formula	system	functional	remark	isotropic ⁶⁹Ga hyperfine coupling a [MHz]	axial ⁶⁹Ga hyperfine coupling b (A∥ = a + 2b) [MHz]
GaN	Li–Be complex (Li_Ga–Be_i), charge +1, spin 1/2, about Cs symmetry, nucleus: Ga with 4 N at 1.94 to 1.95 Å, 3.49 Å from the atom with the most spin	hybrid DFT (HSE06)	the isotropic part lacks core polarization	-11.6	0.49
monoclinic Ga2O3	N–Ga complex (N_O–Ga_i), charge +1, spin 1/2, on the O site with 3 Ga at a mean 1.87 Å, about Cs symmetry, nucleus: Ga with 4 O at 1.85 to 2.14 Å and 1 Ga at 2.52 Å, part of the defect, 2.52 Å from the atom with the most spin	r²SCAN on HSE06 geometries	this charge is never the stable one; the isotropic part lacks core polarization; in a test radical the isotropic part was over 25% off the all-electron value	1155	50.9